Computed values

Within rev-vdW-DF2, the reaction Mo((CH3)3CN)2* → Mo((CH3)3CN)* + (CH3)3CN* on Si-terminated tetragonal MoSi2(112) (remark: the saddle has no imaginary mode on a rigid slab; a much lower path may exist) is found to have a TS Mo···N distance (bond cleavage) of 2.51 Å, a net adsorbate charge at the transition state from Bader analysis of -1.90 e and a zero-point energy correction to the forward activation energy of -0.02 eV.
Within transition-state theory on r²SCAN+rVV10, the etch step (*CH2)SiF2(CH3) + HCl(g) → *CH3 + SiClF2(CH3)(g) (HCl breaking the last Si-C back bond) on hydroxylated α-cristobalite SiO$_2$(101) (4.9 OH/nm², single silanols) (1.63 nm² cell) (remark: this method missed its lab check on barriers) is found to have a decadic logarithm of the barrier-crossing frequency per vacant site in s⁻¹ from the gas at 1 Torr and 25 °C of -20.6, a decadic logarithm of the barrier-crossing frequency per vacant site in s⁻¹ from the gas at 1 Torr and 250 °C of -10.7, a decadic logarithm of the barrier-crossing frequency per vacant site in s⁻¹ from the gas at 1 Torr and 600 °C of -5.4, a log10 of the rate constant in s⁻¹ for reaction from the adsorbed state at 25 °C of -18.0, a log10 of the rate constant in s⁻¹ for reaction from the adsorbed state at 250 °C of -5.0 and a log10 of the rate constant in s⁻¹ for reaction from the adsorbed state at 600 °C of 1.8.